DFT results

r²SCAN+rVV10 run on Ba₅(BO₃)₃Br (Pnma, #62) finished: total magnetic moment per atom = 0.00 μB/atom
HSE06 run on Na₂InGaSe₄ (P2/m, #10) finished: total magnetic moment per atom = 0.00 μB/atom